r²SCAN-D4/SMD//B3LYP-D4 predicts that Si–Si bond oxidation in Si(OH)3-SiH2OH (Si cluster model) by aqueous HO2⁻ (3 further explicit waters, etchant at 1 mol/L, multistep oxidation) (remark: this method missed its lab check; the change with temperature is unreliable; rough, as its top isn't a saddle) has a log10 of the Eyring rate per bond in s⁻¹ (80 °C, 1 mol/L of etchant) of 8.4.
LC-ωPBE-D3(BJ)/SMD//B3LYP-D4 gives water attack on cluster-modeled SiCN (Si(CH3)(OH)2-NHSiH3) with Si-N bond rupture in aqueous solution (3 further explicit waters, in pure water, associative path) (remark: this method missed its lab check; the change with temperature is unreliable; ωB97M-V's Si-N barriers are far below those from measured etch rates) a log10 of the Eyring rate per bond in s⁻¹ (80 °C, in pure water) of -3.1 and a log10 of the Eyring rate per bond in s⁻¹ (160 °C, in pure water) of -2.0.
PBE0-D3(BJ)/SMD//B3LYP-D4 predicts that the aqueous oxidation of the Ga-P bond of Ga(OH)2(H2O)-PH2 (a cluster model of GaP) by Cl2 (3 further explicit waters, etchant at 1 mol/L, multistep oxidation) (remark: this method missed its lab check; the change with temperature is unreliable; rough, as its top isn't a saddle; the metal has fewer neighbors than in many solids, so may react far more easily than its film; the metal may hold too few waters; ωB97M-V's barriers on metals are below measured ones) has a log10 of the Eyring rate per bond in s⁻¹ (80 °C, 1 mol/L of etchant) of 10.9.
DLPNO-CCSD(T)/CBS//B3LYP-D4 plus ωB97M-V/SMD solvation gives water attack on cluster-modeled SiO2 (Si(OH)2F-OSi(OH)3) with Si-O bond rupture in aqueous solution (3 further explicit waters, in pure water, associative path) (remark: this method missed its lab check; the change with temperature is unreliable) a log10 of the Eyring rate per bond in s⁻¹ (80 °C, in pure water) of 2.0 and a log10 of the Eyring rate per bond in s⁻¹ (160 °C, in pure water) of 2.0.